Computed values

1. monoclinic In2SiSeS2 in No. 12: r2SCAN+rVV10 energy above hull (E_hull) 132 meV atom⁻¹, E_coh per atom 3.67 eV per atom, crystal density 4.25 g cm⁻³
2. tetragonal La2ScSi2 in No. 127: r2SCAN bare Drude plasma energy 2.18 eV, smallest principal Drude plasma energy ħω_p 2.04 eV, lowest plasmon frequency 13.41 eV, solar absorptance αs (opaque) 50 %, visible light transmittance of a 10 nm film 27 %, spectral width of the hyperbolic regime 0.00 eV
3. Na3LiPb2O6 in C2/m: r2SCAN ΔHf -1.52 eV per atom
4. orthorhombic Ag4Au3Zn4 in No. 44: r2SCAN average Ag Bader charge 0.00 e, average Au Bader charge -0.52 e, average Zn Bader charge 0.39 e
5. monoclinic Cs4Re6Se13 in No. 15: r2SCAN+rVV10 average volume per atom 27.8 Å³/atom
6. hexagonal HfTiAs2 in No. 187: r2SCAN volume-normalized absorption cross section of a small nanosphere in water (400–700 nm) 16 μm²/μm³, volume-normalized absorption cross section of a small nanosphere in water (700–1350 nm) 5.6 μm²/μm³
7. tetragonal BaZn3Ga4 in No. 123: r2SCAN volume-normalized absorption cross section of a small nanosphere in water (400–700 nm) 12 μm²/μm³, volume-normalized absorption cross section of a small nanosphere in water (700–1350 nm) 3.6 μm²/μm³
8. NiRu4P3 in P63mc: r2SCAN plasma energy 4.40 eV, rms Fermi velocity ⟨v_F²⟩^(1/2) 4.97 ×10⁵ m/s, product of electrical resistivity ρ and carrier mean free path λ 13.2 ×10⁻¹⁶ Ω m², minimum plasma frequency 3.28 eV, maximum Drude plasma frequency 4.87 eV, figure of merit ρλ along the optimal transport axis 10.9 ×10⁻¹⁶ Ω m²